Crystal	Theory	Energy-gap Stark shift [meV]	CET [nm]
H|Si1Ge1|Cl at −1.5% strain with 20×10¹² electrons per cm²	VASP (PBE, rigid bands)	-76	1.66